DFT results

Q: What does HSE06 give for chromium at the indium position in c-In2O3 (charge +1, spin 1, on the In site with 6 O at a mean 2.19 Å, about C2 symmetry, nucleus: In with 6 O at 2.12 to 2.32 Å, 3.37 Å from the atom with the most spin, mean of 2 alike)?
A: The indium-115 quadrupole coupling constant eQV_zz/h is -100 MHz, the electric field gradient asymmetry parameter is 0.47, the spin density integrated over the atom's Voronoi cell is 0.003 electrons, the s-projected spin magnetization within the atom's PAW sphere is 0.002 electrons and the integrated p spin density inside the atomic PAW sphere is 0.002 electrons.

Task: estimate the r2SCAN on HSE06 geometries result for manganese at the gallium position in monoclinic Ga1 In1 O4 Zn1 (P2/m, no. 10) (Ga and Zn ordered in rows, charge +2, spin 1, about Cs symmetry, nucleus: In with 6 O at 2.15 to 2.34 Å, 3.61 Å from the atom with the most spin).
Answer: indium-115 quadrupole coupling constant eQV_zz/h 222 MHz and spin density integrated over the atom's Voronoi cell 0.003 electrons